Calculated properties

* tetragonal palladium gallium arsenide (Pd7GaAs2) (space group I4/mmm), lead incorporated on the gallium sublattice, 1 in every 5 substituted: SevenNet-0 (machine-learned potential) energy of substitution 0.93 eV
* monoclinic Pb7S5SeTe (space group Cm), neutral selenium-on-sulfur antisite defect (site 3 of 5), supercell size: 42 atoms: MS2 calculated largest eigenvalue gap in the neighborhood of the Fermi level 0.502 eV, calculated energy gap between occupied and unoccupied states 0.502 eV
* monoclinic Nb2PdTeSe5 (space group Cm): r2SCAN+rVV10 heat of formation -0.76 eV/atom
* tetragonal copper oxide (Cu2O) (space group P43212), (1 0 1) surface plane, 3.5 Å thick film: HSE06 (remark: doubtful: it includes the strain energy of another functional's geometry) γ_surf 0.58 J/m2
* rhombohedral Al2Ga3P4Sb(11-20) slab (space group R3m), 7.9 Å thick film: r2SCAN+SOC valence band maximum below the vacuum level 5.30 eV
* Ta3In (space group P4/mmm): PBEsol volume per atom 18.3 Å³ per atom
* rhombohedral Ca-Ag-Ga compound CaAg2Ga(10-10) slab (space group R-3m), 7.8 Å thick film: HISS calculated bandgap energy 0.00 eV
* rhombohedral Ga-Al-Bi compound GaAlBi2 (space group R3m): PBEsol DOS within ~0.4 eV of E_F 0.113 states/eV per atom
* ZrNb2N (space group P4/nmm), (100) surface, 4.9 Å film: PBEsol DOS within ~0.2 eV of E_F 0.743 states/eV per atom
* 3R graphite (C), substitutional chlorine, 1 in every 50 substituted: r2SCAN+rVV10 (remark: doubtful: a reported test of magnetic order or of stability may not show what is said of it) mean dopant–neighbour distance over the 3 closest atoms 1.772 Å
* tetragonal Pt-Zn compound PtZn8 (space group I4/mmm): LDA (remark: doubtful: it includes the strain energy of another functional's geometry) heat of formation -0.13 eV/atom
* trigonal U2PN2(11-20) slab (space group P-3m1), 7.5 Å thick film: r2SCAN (remark: doubtful: it includes the strain energy of another functional's geometry) γ_surf 1.48 J/m2